Relaxed structures from a DFT study of O on C's site in C (Fd-3m)

They can include metastable forms, forms that only their symmetry keeps from distorting, and reference structures, such as a clean host or a free molecule. Many lattices were held, and may come from another functional. Learned potentials proposed many of the starting structures, and made any amorphous part.

A supercell with the defect (95 C and 1 O atoms, charge -1, net moment 1 μB), relaxed in r2SCAN:
96
Lattice="-7.1196 3.5598 3.5598 -7.1196 -5.3397 1.7799 0 1.7799 8.8994" pbc="T T T"
C -4.006 -2.228 1.34
C -2.233 -0.449 1.343
C -6.679 -4.896 2.225
C -4.897 -3.116 2.23
C -3.121 -1.354 2.242
C -4.898 0.431 2.236
C -1.347 0.435 2.227
C -7.582 -4.011 3.109
C -5.831 -2.229 3.092
C -7.556 -0.44 3.123
C -5.778 1.332 3.116
C -2.231 1.323 3.118
C -4.007 -0.485 3.152
C -10.238 -3.122 3.997
C -6.711 -3.126 3.995
C -8.463 -1.333 3.999
C -5.023 -1.344 4.005
C -3.116 0.426 4.023
C -6.677 0.454 4.008
C -8.459 2.227 4.01
C -4.892 2.22 4.004
O -4.398 -2.259 4.868
C -11.12 -2.239 4.881
C -7.583 -2.227 4.892
C -9.344 -0.446 4.886
C -5.814 -0.428 4.901
C -2.203 -0.438 4.922
C -7.555 1.339 4.885
C -4.002 1.328 4.898
C -5.781 3.115 4.894
C -8.462 -3.121 5.787
C -10.242 -1.357 5.764
C -6.698 -1.328 5.792
C -4.889 0.436 5.786
C -8.438 0.452 5.765
C -1.311 0.469 5.781
C -6.673 2.222 5.784
C -3.117 2.224 5.786
C -7.554 -3.995 6.68
C -9.343 -2.234 6.673
C -5.816 -2.218 6.693
C -11.1 -0.458 6.662
C -7.564 -0.445 6.674
C -3.967 -0.436 6.68
C -9.329 1.312 6.667
C -5.778 1.332 6.674
C -2.22 1.343 6.679
C -7.576 3.101 6.678
C -10.066 0.289 7.409
C -6.675 -3.11 7.575
C -8.437 -1.356 7.573
C -12.018 -1.331 7.564
C -4.891 -1.332 7.555
C -6.673 0.446 7.565
C -3.122 0.466 7.587
C -8.463 2.219 7.567
C -4.895 2.228 7.566
C -6.697 3.989 7.563
C -9.327 -0.453 8.432
C -11.126 -2.22 8.451
C -7.556 -2.234 8.459
C -12.953 -0.47 8.451
C -5.778 -0.444 8.451
C -7.564 1.334 8.453
C -4.002 1.349 8.468
C -0.446 1.337 8.456
C -5.786 3.115 8.45
C -8.459 -3.109 9.348
C -10.241 -1.318 9.327
C -6.673 -1.335 9.343
C -12.146 0.442 9.338
C -8.462 0.449 9.338
C -4.895 0.446 9.348
C -6.673 2.226 9.346
C -3.121 2.231 9.351
C -10.064 2.377 9.491
C -9.352 -2.216 10.23
C -5.781 -2.225 10.235
C -11.129 -0.409 10.196
C -7.575 -0.441 10.221
C -5.786 1.331 10.235
C -9.324 1.366 10.238
C -7.551 3.12 10.238
C -4 3.114 10.233
C -12.017 -1.325 11.112
C -8.467 -1.333 11.115
C -6.697 0.443 11.111
C -10.238 0.464 11.104
C -8.433 2.222 11.146
C -6.669 4.005 11.125
C -12.897 -0.443 12.011
C -9.351 -0.441 12.001
C -11.123 1.339 12.006
C -9.341 3.12 12.022
C -12.011 0.443 12.9
C -10.237 2.226 12.904

A supercell with the defect (95 C and 1 O atoms, charge -1, net moment 1 μB), relaxed in HSE06:
96
Lattice="-7.1196 3.5598 3.5598 -7.1196 -5.3397 1.7799 0 1.7799 8.8994" pbc="T T T"
C -4.007 -2.228 1.339
C -2.233 -0.449 1.344
C -6.679 -4.896 2.225
C -4.898 -3.116 2.229
C -3.122 -1.353 2.242
C -4.898 0.431 2.237
C -1.347 0.435 2.228
C -7.583 -4.011 3.108
C -5.834 -2.229 3.089
C -7.555 -0.439 3.125
C -5.778 1.332 3.117
C -2.231 1.323 3.118
C -4.008 -0.485 3.154
C -10.238 -3.121 3.998
C -6.712 -3.126 3.994
C -5.022 -1.35 4.007
C -8.463 -1.333 3.999
C -3.115 0.426 4.024
C -6.675 0.454 4.009
C -8.459 2.227 4.011
C -4.891 2.22 4.004
O -4.415 -2.28 4.846
C -11.12 -2.238 4.882
C -7.583 -2.227 4.893
C -9.344 -0.446 4.886
C -5.813 -0.429 4.902
C -2.201 -0.435 4.924
C -7.555 1.339 4.886
C -4.002 1.327 4.898
C -5.782 3.114 4.894
C -8.462 -3.121 5.787
C -10.241 -1.357 5.764
C -6.698 -1.328 5.792
C -4.888 0.436 5.788
C -8.438 0.451 5.765
C -1.309 0.47 5.781
C -6.673 2.222 5.784
C -3.116 2.224 5.787
C -7.553 -3.994 6.68
C -9.343 -2.233 6.673
C -5.815 -2.216 6.692
C -11.104 -0.46 6.66
C -7.564 -0.444 6.675
C -3.965 -0.436 6.681
C -9.326 1.315 6.665
C -5.777 1.332 6.675
C -2.22 1.343 6.679
C -7.576 3.101 6.678
C -10.066 0.29 7.41
C -6.674 -3.109 7.575
C -8.437 -1.356 7.572
C -12.018 -1.332 7.565
C -4.889 -1.331 7.555
C -6.673 0.446 7.566
C -3.122 0.467 7.587
C -8.462 2.22 7.569
C -4.895 2.228 7.566
C -6.698 3.988 7.563
C -9.325 -0.454 8.436
C -11.126 -2.22 8.451
C -7.555 -2.233 8.459
C -12.956 -0.473 8.451
C -5.778 -0.444 8.451
C -7.564 1.335 8.454
C -4.002 1.349 8.469
C -0.446 1.337 8.456
C -5.786 3.115 8.451
C -8.459 -3.109 9.348
C -10.241 -1.318 9.327
C -6.673 -1.335 9.343
C -12.145 0.445 9.331
C -8.461 0.45 9.339
C -4.895 0.446 9.349
C -6.672 2.226 9.346
C -3.121 2.232 9.352
C -10.064 2.375 9.488
C -9.353 -2.216 10.231
C -5.781 -2.226 10.235
C -11.129 -0.407 10.195
C -7.575 -0.441 10.221
C -5.786 1.331 10.235
C -9.322 1.368 10.24
C -7.552 3.12 10.239
C -4.001 3.114 10.234
C -12.017 -1.323 11.112
C -8.467 -1.333 11.115
C -6.698 0.443 11.11
C -10.236 0.465 11.104
C -8.432 2.222 11.147
C -6.669 4.005 11.125
C -12.897 -0.442 12.012
C -9.352 -0.441 12.001
C -11.122 1.339 12.006
C -9.341 3.12 12.021
C -12.011 0.444 12.9
C -10.236 2.226 12.904

A supercell with the defect (95 C and 1 O atoms, charge -1, net moment 1 μB), relaxed in PBEsol:
96
Lattice="-7.1196 3.5598 3.5598 -7.1196 -5.3397 1.7799 0 1.7799 8.8994" pbc="T T T"
C -4.006 -2.229 1.34
C -2.233 -0.45 1.342
C -6.679 -4.896 2.224
C -4.897 -3.117 2.231
C -3.121 -1.353 2.24
C -4.897 0.431 2.235
C -1.346 0.435 2.227
C -7.581 -4.011 3.108
C -5.826 -2.231 3.095
C -7.556 -0.441 3.123
C -5.778 1.331 3.115
C -2.231 1.323 3.116
C -4.008 -0.484 3.15
C -10.238 -3.123 3.996
C -6.708 -3.125 3.995
C -8.464 -1.334 3.999
C -5.019 -1.339 4.007
C -3.118 0.427 4.021
C -6.677 0.455 4.006
C -8.459 2.227 4.009
C -4.892 2.22 4.003
C -11.12 -2.24 4.88
C -7.583 -2.227 4.893
O -4.379 -2.234 4.892
C -9.344 -0.446 4.886
C -5.817 -0.426 4.9
C -2.203 -0.437 4.916
C -7.555 1.34 4.884
C -4.003 1.328 4.897
C -5.781 3.115 4.893
C -8.463 -3.121 5.786
C -10.243 -1.357 5.765
C -6.7 -1.328 5.792
C -4.892 0.438 5.786
C -8.439 0.453 5.764
C -1.312 0.467 5.782
C -6.674 2.222 5.783
C -3.117 2.224 5.785
C -7.554 -3.996 6.678
C -9.343 -2.234 6.673
C -5.818 -2.218 6.695
C -11.099 -0.458 6.662
C -7.566 -0.445 6.675
C -3.974 -0.433 6.684
C -9.329 1.311 6.665
C -5.779 1.332 6.674
C -2.221 1.342 6.678
C -7.575 3.101 6.676
C -10.066 0.288 7.408
C -6.676 -3.112 7.576
C -8.438 -1.357 7.574
C -12.017 -1.33 7.563
C -4.893 -1.333 7.557
C -6.675 0.445 7.565
C -3.122 0.466 7.586
C -8.464 2.218 7.565
C -4.895 2.228 7.565
C -6.695 3.99 7.562
C -12.948 -0.467 8.449
C -9.328 -0.454 8.431
C -5.786 3.115 8.45
C -11.126 -2.22 8.451
C -7.556 -2.236 8.459
C -5.779 -0.444 8.451
C -7.565 1.334 8.453
C -4.003 1.348 8.467
C -0.446 1.336 8.455
C -8.459 -3.11 9.347
C -10.24 -1.319 9.328
C -6.673 -1.336 9.343
C -12.143 0.443 9.342
C -8.463 0.446 9.338
C -4.895 0.445 9.348
C -6.673 2.225 9.345
C -3.12 2.23 9.35
C -10.065 2.38 9.494
C -9.352 -2.217 10.23
C -5.78 -2.226 10.235
C -11.129 -0.41 10.197
C -7.574 -0.443 10.222
C -5.786 1.33 10.235
C -9.324 1.36 10.239
C -7.552 3.119 10.237
C -4 3.112 10.231
C -12.017 -1.326 11.112
C -8.466 -1.334 11.115
C -6.695 0.442 11.112
C -10.239 0.462 11.105
C -8.435 2.222 11.144
C -6.67 4.005 11.125
C -12.897 -0.444 12.011
C -9.351 -0.442 12.001
C -11.123 1.338 12.007
C -9.342 3.119 12.021
C -12.011 0.443 12.9
C -10.237 2.225 12.904

A supercell with the defect (95 C and 1 O atoms, charge -1, net moment 1 μB), relaxed in RPBE:
96
Lattice="-7.1196 3.5598 3.5598 -7.1196 -5.3397 1.7799 0 1.7799 8.8994" pbc="T T T"
C -4.006 -2.229 1.34
C -2.233 -0.45 1.342
C -6.679 -4.896 2.224
C -4.897 -3.117 2.231
C -3.121 -1.353 2.241
C -4.898 0.431 2.234
C -1.346 0.435 2.227
C -7.581 -4.011 3.108
C -5.826 -2.231 3.094
C -4.009 -0.483 3.149
C -7.556 -0.441 3.123
C -5.779 1.331 3.115
C -2.231 1.323 3.116
C -10.238 -3.123 3.996
C -6.707 -3.125 3.995
C -8.464 -1.334 3.999
C -5.019 -1.336 4.004
C -3.118 0.427 4.021
C -6.678 0.456 4.006
C -8.459 2.227 4.01
C -4.892 2.22 4.003
C -11.12 -2.24 4.88
C -7.582 -2.227 4.893
O -4.371 -2.234 4.892
C -9.344 -0.446 4.886
C -5.816 -0.427 4.9
C -2.204 -0.437 4.917
C -7.556 1.34 4.884
C -4.003 1.328 4.897
C -5.781 3.115 4.893
C -8.463 -3.121 5.786
C -10.243 -1.357 5.764
C -6.699 -1.328 5.792
C -4.892 0.438 5.786
C -8.439 0.453 5.764
C -1.313 0.467 5.781
C -6.674 2.222 5.783
C -3.117 2.224 5.785
C -7.555 -3.996 6.678
C -9.343 -2.234 6.673
C -5.818 -2.218 6.695
C -11.099 -0.458 6.662
C -7.566 -0.445 6.674
C -3.973 -0.433 6.684
C -9.329 1.31 6.665
C -5.779 1.332 6.674
C -2.221 1.343 6.678
C -7.575 3.101 6.677
C -10.065 0.287 7.407
C -6.676 -3.112 7.577
C -8.438 -1.357 7.574
C -12.017 -1.33 7.563
C -4.893 -1.332 7.557
C -6.675 0.445 7.565
C -3.122 0.466 7.586
C -8.464 2.218 7.566
C -4.895 2.228 7.565
C -6.695 3.99 7.562
C -12.948 -0.467 8.449
C -9.328 -0.454 8.431
C -5.786 3.115 8.45
C -11.126 -2.22 8.451
C -7.556 -2.235 8.459
C -5.779 -0.444 8.451
C -7.565 1.334 8.453
C -4.003 1.348 8.467
C -0.446 1.336 8.455
C -8.459 -3.11 9.348
C -10.24 -1.319 9.328
C -6.674 -1.336 9.344
C -12.143 0.441 9.345
C -8.463 0.447 9.337
C -4.895 0.445 9.348
C -6.673 2.225 9.345
C -3.12 2.23 9.35
C -10.064 2.381 9.495
C -9.353 -2.217 10.23
C -5.781 -2.226 10.235
C -11.13 -0.411 10.197
C -7.574 -0.443 10.222
C -5.786 1.331 10.234
C -9.325 1.36 10.239
C -7.553 3.119 10.237
C -4 3.112 10.231
C -12.017 -1.326 11.112
C -8.466 -1.334 11.115
C -6.695 0.442 11.112
C -10.239 0.462 11.105
C -8.435 2.222 11.144
C -6.67 4.005 11.125
C -12.898 -0.444 12.011
C -9.352 -0.442 12.001
C -11.124 1.338 12.007
C -9.342 3.119 12.021
C -12.011 0.443 12.9
C -10.237 2.225 12.904
